DFT results

With r²SCAN+rVV10, we obtain for a surface Zn atom (bonded to 4 O, and to O of the adsorbate; 2.5 Å below the adsorbate-free surface's top heavy atom) beside reacted CO2 (turned into CHO3 (with OH from the slab, on In and Zn)) on non-crystalline InGaZnO4 carrying 6.9 OH per nm² of surface (adsorbate coverage of 0.86 per nm²) (remark: one small patch, and a learned potential made the glass; the surface is metastable, as it has a lower form; other products may be lower) a shortest bond length Zn-O of 1.90 Å, a longest bond length Zn-O of 2.07 Å and a bond length Zn-O (to the adsorbate) of 2.21 Å.
With transition-state theory on r²SCAN+rVV10, we obtain for the reaction HexSH → C6H13S* + H* (HexSH = hexanethiol) on bare Ru(0001) (1.01 nm² cell, gas at 10 Pa) (remark: this method missed its lab check on sticking probabilities; an upper limit; no saddle was found) a log10 of the reaction probability per collision (250 °C) of 0.0.
With transition-state theory on RPBE//r²SCAN+rVV10, we obtain for the reaction O-Ta(NMe2)4* + H2O → O-Ta(NMe2)3(OH)* + HNMe2 (co-reactant's ligand exchange; following O-H* + Ta(NMe2)5 → O-Ta(NMe2)4* + HNMe2; the grafted Ta is bonded to one O of the surface) on low-cristobalite SiO2(101) with 4.9 single silanol groups per square nanometre (lateral cell area of 1.63 nm²) (remark: r2SCAN+rVV10 missed its lab check on barriers) a log10 of the rate of crossing the barrier in s⁻¹ (from the gas at 1 Torr, per free site, 100 °C) of -2.0, a log10 of the rate of crossing the barrier in s⁻¹ (from the gas at 1 Torr, per free site, 200 °C) of -1.2, a log10 of the rate of crossing the barrier in s⁻¹ (from the gas at 1 Torr, per free site, 300 °C) of -0.7, a log10 of the rate of crossing the barrier in s⁻¹ (from the gas at 1 Torr, per free site, 400 °C) of -0.4, a log10 of the rate constant of crossing the barrier in s⁻¹ (from the adsorbed state, 100 °C) of 5.2 and a log10 of the rate constant of crossing the barrier in s⁻¹ (from the adsorbed state, 200 °C) of 6.7.
With r²SCAN-D4//ωB97X-D3(BJ), we obtain for gaseous ZnMe(hmds) (name: (bis(trimethylsilyl)amido)(methyl)zinc) (remark: not checked against measurements; the ion is at best metastable) an adiabatic electron affinity of -0.03 eV and an anion vertical detachment energy of 1.15 eV.
Calculations on one H2 molecule in amorphous Si3N4 (at one cell's bottleneck, in a ring of 4 Si and 4 N atoms, centred 1.65 Å from the nearest atom of the undisturbed glass, closest contact H to N 1.89 Å) with r²SCAN+rVV10 (remark: not checked against measurements; a learned potential made the glass; for the intact gas, which may also react with the glass) yield a barrier to permeation (highest point of the easiest path through the glass, relative to the free gas) of 3.26 eV, a barrier to diffusion (highest point of the easiest path through the glass, relative to the lowest site) of 2.92 eV and a zero-point correction to the barrier to permeation of 0.26 eV.
With optB86b-vdW on r²SCAN geometries, we obtain for a tin substitutional on aluminum in AlNi (Pm-3m, #221) (remark: not checked against measurements) a solution energy (against bulk Sn and bulk Al) of 1.57 eV.
With DFT-r2SCAN, we obtain for an N vacancy with added F near the interface of pseudomorphic Al0.25Ga0.75N on GaN(0001) (1.6 Å into the GaN from interface 1, the Ga face, (0001), of GaN against Al0.25Ga0.75N) (remark: one site in one model; shallow levels aren't counted) a stable charge with the Fermi level at the VBM of GaN of 2 e and a stable charge with the Fermi level at the CBM of GaN of 0.00 e.
With rev-vdW-DF2, we obtain for S_1 on clean TiN(100) (remark: not checked against measurements; the program warned about an electronic state) an adsorption energy from the free atom (negative if bound) of -3.974 eV.